DFT results

Co6V7, (10-11) film, thickness ≈ 8 Å, Rh substituted for the outermost Co
functional: DFT (PBEsol)
remark: doubtful: the cells may differ in a second way, such as a distortion that only some of them made, so their differences needn't come from the stated change
density of states within about 0.2 eV of the Fermi level: 1.364 states/eV per atom
spin polarisation near the Fermi level: -4.56 %
largest spin moment on one atom: 1.122 μB

HfNb5C4 (C2/m), (100) surface, 6.6 Å film
functional: HSE06 hybrid DFT
work function: 4.13 eV

Ir4Ta2ScYSbP3 (Pm, No. 6)
functional: HSE06 hybrid DFT
density: 11.11 g/cm³
mean distance to the nearest neighbour: 2.511 Å
lattice constant a: 6.022 Å
lattice constant b: 4.278 Å
lattice constant c: 8.581 Å
β of the conventional cell: 90.10 °

ZrV2 (P63/mmc), (10-10) surface, 4.5 Å film
functional: r2SCAN meta-GGA
mean distance to the nearest neighbour: 2.549 Å
distance between the film's outermost nuclei: 2.934 Å
shortest distance between two atoms: 2.367 Å